DFT results

SrScIn (100) surface (space group P4/nmm, #129), 9.8 Å film by HSE06 hybrid DFT -> IP 3.27 eV